Calculated properties

1. the gas-phase dissociation Pd(OH)(hfac) → Pd(hfac) + OH, hfac: hexafluoroacetylacetonato: ωB97M-V//ωB97X-D3(BJ) (remark: not checked against measurements) bond dissociation energy at 0 K 2.23 eV